With r²SCAN+D4, we obtain for wurtzite indium phosphide (space group P63mc, #186) (-1% uniaxial strain parallel to [0001]) a lowest optical phonon at the zone centre (negative if imaginary) of 52.11 cm⁻¹.

Calculations on half-Heusler HfNiSi with PBE yield a formation energy of -0.80 eV per atom.

With mBJ, we obtain for rhombohedral BaAl2HfO6 (space group R32, #155) a calculated band gap of 4.55 eV.

Calculations on tetragonal hafnium oxide (+2.25% (001) biaxial strain) with LDA yield a lattice constant a of 3.607 Å, a lattice constant c of 5.031 Å, a density of 10.68 g/cm³, a mean distance to the nearest neighbour of 2.072 Å, a shortest distance from O to its first shell of neighbours of 2.072 Å and a longest distance from O to its first shell of neighbours of 2.594 Å. Experiment gives unstrained HfO2 (phase not stated) a density of 10.2 g/cm³.

With PBEsol, we obtain for Si3Ge5 (space group Pm) a calculated smallest direct gap of 0.305 eV.

Calculations on trigonal Au4V2O7 (space group P-3m1, #164) (in the Tl4V2O7 lattice) with HSE06 yield a calculated band gap of 1.22 eV.

Calculations on B-phase vanadium dioxide (+2% (100) biaxial strain) with PBEsol yield a magnetic moment of 0.33 μB per atom.

Calculations on C11b Ti2Pd with optB88-vdW yield a density of states within about 0.2 eV of the Fermi level of 0.666 states/eV per atom and a mean Fermi velocity of 3.962 10⁵ m/s.

Calculations on orthorhombic CoPtSi2 (space group Pmn21, #31) with PW91 yield a calculated band gap of 0.00 eV.

With PBEsol, we obtain for tetragonal Sr2ZrTiO6 (space group P4/mmm, #123) a volume of 13.0 Å³ per atom.

Calculations on rhombohedral Li2TaSbO6 (space group R3, #146) with PBEsol yield a volume of 10.4 Å³ per atom.

With MACE-MPA-0 (machine-learned potential), we obtain for monoclinic RhCo2 (space group C2/m, #12) a bulk modulus of 212 GPa.

Calculations on orthorhombic Sr3TiRu2O9 (space group Cmmm, #65) with PBE yield a volume of 12.4 Å³ per atom.

Calculations on monoclinic ordered Hf0.25Zr0.75S2 (space group C2/m, #12) with PBE yield a volume of 20.4 Å³ per atom.

Calculations on rhombohedral CaCu2ZrSn2 (space group R3m, #160) with SevenNet-l3i5 (machine-learned potential) (remark: without LO-TO splitting) yield a highest zone-center phonon of 207 cm⁻¹.

With PBEsol, we obtain for tetragonal InNaO (space group P4/mmm, #123) a volume of 16.6 Å³ per atom.